Computed values

With r2SCAN+rVV10, we obtain for the etch step H(g) → H (on the site's own Si), with the surface's Si-C parted (the first reaction of H• near the Si-O back bond of (*CH2)2(*O)SiF; CH2 in place of two of the site's O neighbours) on α-cristobalite SiO2(101) at a single-silanol coverage of 4.9 groups/nm² (computational cell spanning 1.63 nm² in the surface plane) a computed initial thin-slab band gap including surface states of 6.29 eV, a computed transition-state bandgap of the thin slab with surface states of 2.04 eV and a computed post-reaction thin-slab bandgap (products adsorbed, surface states included) of 2.98 eV.
With HSE06-D3(BJ)//r2SCAN+rVV10, we obtain for the etch step (*Si)(*SiH)2Si• + IF5(g) → (*Si)(*SiH)2SiF + IF4(g) (the dangling bond taking F from IF5) on hydrogen-terminated silicon (110) with one Si-H bond per top-layer atom (computational cell spanning 1.25 nm² in the surface plane) (remark: its k-points omit Γ, so the gap may be too wide) a computed initial thin-slab band gap including surface states of 1.57 eV, a slab valence band maximum (VBM) including surface states, relative to vacuum, before reaction of -5.28 eV, an E_LUMO (slab, before reaction, vs. vacuum) of -3.71 eV, a computed transition-state bandgap of the thin slab with surface states of 1.13 eV, a computed thin-slab band gap including surface states after the reaction step and removal of any gaseous product of 2.51 eV and a position of the slab's highest occupied electronic level after the step and loss of any gaseous product (vacuum level set to zero) of -5.70 eV.